Calculated properties

HgCu2SbS4 in I-42m
functional: HSE
remark: doubtful: the average over energy may be far from the value at the Fermi level itself, and can even change the other way
DOS near EF (about ±0.4 eV): 0.264 states/eV per atom

cesium lead phosphide (CsPbP) in R3m
functional: RPA@r2SCAN
heat of formation: -0.3 eV atom⁻¹

Y₃PTe₂ in P3̄m1
functional: MACE-MPA-0 (machine-learned potential)
heat of formation: -1.5 eV atom⁻¹

LiMgYAg in Pmm2, 2 + 2 superlattice
functional: r2SCAN-L
remark: doubtful: it includes the strain energy of another functional's geometry
heat of formation: -0.1 eV atom⁻¹

Ag2AlGaO4 in P-3m1, 1 + 1 superlattice
functional: GGA-PBEsol
heat of formation: -1.7 eV atom⁻¹

cobalt selenide (CoSe), ultrathin sheet, two layers, turned 180°, Se over Co
functional: optB86b-vdW
DOS near EF (about ±0.2 eV): 0.904 states/eV per atom

Sc₄Au₂TlCd intermetallic in P4/mmm, 2 + 2 superlattice
functional: GGA-PBEsol
heat of formation: -0.6 eV atom⁻¹

ordered MgSn₀.₅Ge₀.₅O₃ in Amm2, 2 + 2 superlattice
functional: MACE-MPA-0+D3(BJ) (machine-learned potential)
volume per atom: 10 Å3/atom

ordered InP₀.₅As₀.₂₅Sb₀.₂₅ in I4̄
functional: HSE
heat of formation: -0.3 eV atom⁻¹

HfZrI4Cl2 in Pm, 2 + 2 superlattice
functional: vdW-DF
remark: doubtful: it includes the strain energy of another functional's geometry
heat of formation: -1.5 eV atom⁻¹

scandium indium oxide (ScInO₃) in R3c
functional: r²SCAN
conduction-band effective mass: 0.40 m_0

scandium zirconium oxide (Sc₂ZrO) in P6₃/mmc
functional: SevenNet-l3i5 (machine-learned potential)
remark: doubtful: it relaxed to a cell whose proportions differ from the given one's by over 8%
bulk modulus: 95 GPa

InCrFBrCl in Pmmm, 1 + 1 superlattice
functional: CHGNet 0.3.0 (machine-learned potential)
remark: doubtful: it relaxed to a cell whose proportions differ from the given one's by over 8%
Voigt–Reuss–Hill shear modulus: 8.89 GPa
Hill Young's modulus EH: 24.12 GPa
ω_max(Γ) of the simulation cell: 452.6 cm^-1
νH: 0.357
longitudinal sound velocity vl (polycrystalline): 3.144 km s⁻¹
S-wave velocity of the polycrystalline material: 1.482 km s⁻¹

ordered Mo₀.₅W₀.₅Si₀.₅Ge₁.₅ in Amm2, 1 + 1 superlattice
functional: HSE
volume per atom: 14 Å3/atom

Zr₂Mn₂Zn₆CuHg in R3m, 1 + 1 superlattice
functional: SevenNet-l3i5 (machine-learned potential)
volume per atom: 16 Å3/atom

CsCl-type TaW
functional: r2SCAN+SOC
volume per atom: 17 Å3/atom